First-principles data

BaPtSi in P213; PET-OMat-S (machine-learned potential); enthalpy of formation: -0.88 eV atom⁻¹
ClLi in P6$_3$mc, +1.6% uniaxial strain along [0001]; DFT-PBE; mean transverse strain ε$_{trans}$: -0.467 %
hexagonal close-packed Y, -1.2% biaxial strain in the (0001) plane; DFT-PBEsol (remark: doubtful); Fermi-surface average of v$_F$: 2.513 10⁵ m/s
Bi$_2$Pd$_3$Se$_2$ in C2/m, -1% biaxial strain in the (100) plane; DFT (LDA); cell volume per atom: 20.9 Å3/atom
AgCr$_3$F$_{10}$ in P6$_3$mc; PBE+U; enthalpy of formation: -2.55 eV atom⁻¹
GaInPSb in Pmm2; DFT (LDA); cell volume per atom: 26.2 Å3/atom
AlAsIn$_2$Sb$_2$ in Imm2, -3% biaxial strain in the (001) plane; DFT-PBE; cell volume per atom: 30.9 Å3/atom
TiMoRu2 in P4/mmm, on the lattice of TiTaRu2; DFT-PBE; mean density of states in a window of roughly ±0.2 eV centred on E$_F$: 0.886 states/eV per atom; Fermi-surface average of v$_F$: 3.329 10⁵ m/s
S$_5$Se$_3$W$_4$ in P3m1, -1.5% biaxial strain in the (0001) plane; PBE+D3(BJ); average electron effective mass: 0.48 m_e
GeNiPdSi in Pm, +5.4% shear strain between [100] and [010]; DFT-PBEsol; mean density of states in a window of roughly ±0.2 eV centred on E$_F$: 0.264 states/eV per atom
NbO$_6$ScSr$_2$ in I4/m; DFT-PBE (remark: doubtful); average electron effective mass: 0.78 m_e
O$_8$RhSr$_4$Ta in C2/m; DFT-PBE (remark: doubtful: the gap is so narrow that the bands may be crossed or inverted); calculated lowest direct bandgap: 0.802 eV